Computed values

compound	symmetry	system	functional	nearest-neighbour Sn–P distance, charge state +1 [Å]	off-center distance of the Sn dopant, charge state +1 [Å]
cubic ordered In0.25Al0.75P	P-43m	Sn-on-Al substitution (Sn(Al)), atomically ordered alloy	DFT-HSE06	2.50	0.00